Simulation summary

With PBE+D3, we obtain for a sheet of SnMgO2 (-3% uniaxial strain along a shortest lattice vector) an elastic strain energy of 2.787 meV/atom and a uniaxial stress (tension positive) of -0.748 N/m.
Calculations on GePd4Si (P-6m2) with PET-OMat-S (machine-learned potential) yield a heat of formation of -0.46 eV per atom.